DFT results

Task: estimate the SOGGA result for PdSSi (space group Pca21, No. 29).
Answer: bulk modulus K 145 GPa

Q: What does SevenNet-0 (machine-learned potential) give for Ta2TiWN2 (space group P21/m)?
A: The bulk modulus K is 254 GPa.

Task: estimate the r2SCAN meta-GGA result for LaMg2O6Ta (space group R-3, No. 148).
Answer: bulk modulus K 162 GPa

Q: What does DFT (PBEsol) give for ClF3H2Li6 (space group Cm, No. 8)?
A: The bulk modulus K is 42 GPa.

Task: estimate the Stillinger-Weber (force field) result for HgCd2S2Se (space group P3m1).
Answer: bulk modulus K 59 GPa

Q: What does DFT (PBEsol) give for AgAlCuLu (space group F-43m, No. 216)?
A: The bulk modulus K is 105 GPa.

Q: What does PET-MAD-S 1.6 (machine-learned potential) give for Ag9Au (space group Pmmm, No. 47)?
A: The bulk modulus K is 88 GPa.

Task: estimate the rVV10 result for V2TiReS8 (space group Pmm2).
Answer: bulk modulus K 53 GPa

Task: estimate the DFT (PBEsol) result for LaTe2Tl (space group R-3m, No. 166).
Answer: bulk modulus K 33 GPa

Task: estimate the MACE-MPA-0 (machine-learned potential) result for Cd2HgSe2Te (space group P3m1, No. 156).
Answer: bulk modulus K 38 GPa

Q: What does MACE-MPA-0 (machine-learned potential) give for Li7Nb12O24 (space group P-1, No. 2)?
A: The bulk modulus K is 150 GPa.

Q: What does r2SCAN+rVV10 give for Br6Ni2Pb (space group P-31m, No. 162)?
A: The bulk modulus K is 22 GPa.